Calculated properties

Within HSE06 hybrid DFT, AuGaSe2 [P42/m, no. 84] is found to have a computed minimum vertical band gap of 3.797 eV.
CsB2NbO6 [R-3m, no. 166] was studied in evGW0@r2SCAN, where its computed minimum vertical band gap equals 4.568 eV.
Mg4Cd2TeSe5 [P1] (-2% uniaxial strain along [001]) was studied in HSE06 hybrid DFT, where its computed minimum vertical band gap equals 2.659 eV.
InAsSSe3 [P1, no. 1] was studied in evGW0@r2SCAN, where its computed minimum vertical band gap equals 2.408 eV.